DFT results

HSE06 predicts that neutral antisite In on the Cu sublattice (site 1 of 4) in Cu<sub>8</sub>In<sub>3</sub>Sn (space group #156) (calculated in a cell of 36 atoms) has a density of electronic states g(E) within roughly 0.4 eV on either side of the Fermi level of 0.211 states/eV per atom. BEEF-vdW gives Ba<sub>6</sub>Sr<sub>8</sub>Ni (space group #148) a density of electronic states g(E) within roughly 0.4 eV on either side of the Fermi level of 1.400 states/eV per atom.